Calculations on intermetallic MgNi₂Ga (P4/mmm, No. 123) with PBEsol+DMFT yield a largest long-lived d-shell local moment in the paramagnetic state of 0.072 μ_B, a largest unscreened (instantaneous) d-shell local moment of 0.932 μ_B and a m*/m_band of 1.297. Calculations on ordered Al₀.₅Ga₀.₅NbSb (P4̄m2, No. 115) with PBEsol+DMFT yield a largest long-lived d-shell local moment in the paramagnetic state of 0.122 μ_B, a largest unscreened (instantaneous) d-shell local moment of 1.754 μ_B and a m*/m_band of 1.100. Calculations on intermetallic CoCu₅ (P4/mmm, No. 123) with PBEsol+DMFT yield a largest long-lived d-shell local moment in the paramagnetic state of 1.164 μ_B, a largest unscreened (instantaneous) d-shell local moment of 1.665 μ_B and a m*/m_band of 3.064. With PBEsol+DMFT, we obtain for Ta₃NbW₂C₃ (tantalum niobium tungsten carbide) (P3m1, No. 156) a largest long-lived d-shell local moment in the paramagnetic state of 0.000 μ_B, a largest unscreened (instantaneous) d-shell local moment of 1.680 μ_B and a m*/m_band of 1.014. With PBEsol+DMFT, we obtain for intermetallic Mg₃RhAg₂ (P4/mmm, No. 123) a largest long-lived d-shell local moment in the paramagnetic state of 0.033 μ_B, a largest unscreened (instantaneous) d-shell local moment of 0.944 μ_B and a m*/m_band of 1.026. With PBEsol+DMFT, we obtain for HfCrSi₂C₄ (P3m1, No. 156) a largest long-lived d-shell local moment in the paramagnetic state of 1.410 μ_B and a largest unscreened (instantaneous) d-shell local moment of 2.252 μ_B. With PBEsol+DMFT, we obtain for Ca2Pt2CoNiP4 (C222) a largest long-lived d-shell local moment in the paramagnetic state of 0.738 μ_B, a largest unscreened (instantaneous) d-shell local moment of 1.484 μ_B and a m*/m_band of 1.859. Calculations on TaV2N (C2/m) with PBEsol+DMFT yield a largest long-lived d-shell local moment in the paramagnetic state of 0.160 μ_B, a largest unscreened (instantaneous) d-shell local moment of 1.804 μ_B and a m*/m_band of 1.247. Calculations on MnS₂ (manganese sulfide) (R3̄m, No. 166) (+3.6% biaxial strain in the (0001) plane, other dimensions held) with PBEsol+DMFT yield a largest long-lived d-shell local moment in the paramagnetic state of 3.249 μ_B and a largest unscreened (instantaneous) d-shell local moment of 3.471 μ_B. With PBEsol+DMFT, we obtain for intermetallic Nb₃Mn₂Fe (P4/mmm, No. 123) a largest long-lived d-shell local moment in the paramagnetic state of 0.751 μ_B, a largest unscreened (instantaneous) d-shell local moment of 1.853 μ_B and a m*/m_band of 1.690. With PBEsol+DMFT, we obtain for Ta2NbN3 (Amm2) a largest long-lived d-shell local moment in the paramagnetic state of 0.000 μ_B, a largest unscreened (instantaneous) d-shell local moment of 1.569 μ_B and a m*/m_band of 1.030. Calculations on Nb₄CN (C2/m, No. 12) with PBEsol+DMFT yield a largest long-lived d-shell local moment in the paramagnetic state of 0.096 μ_B, a largest unscreened (instantaneous) d-shell local moment of 1.684 μ_B and a m*/m_band of 1.092. Calculations on intermetallic RuIr₄ (R3̄m, No. 166) with PBEsol+DMFT yield a largest long-lived d-shell local moment in the paramagnetic state of 0.132 μ_B, a largest unscreened (instantaneous) d-shell local moment of 1.592 μ_B and a m*/m_band of 1.047. With PBEsol+DMFT, we obtain for intermetallic Gd₂MnCo₂ (Immm, No. 71) a largest long-lived d-shell local moment in the paramagnetic state of 2.778 μ_B and a largest unscreened (instantaneous) d-shell local moment of 3.146 μ_B. With PBEsol+DMFT, we obtain for Cs2NaLiMn2Te4 (C222) (remark: not the ground state) a largest long-lived d-shell local moment in the paramagnetic state of 4.837 μ_B and a largest unscreened (instantaneous) d-shell local moment of 4.855 μ_B. Calculations on FeF₄ (iron fluoride) (Cmmm, No. 65) (+1.5% uniaxial strain along [100]) with PBEsol+DMFT (remark: not the ground state) yield a largest long-lived d-shell local moment in the paramagnetic state of 3.883 μ_B and a largest unscreened (instantaneous) d-shell local moment of 3.980 μ_B.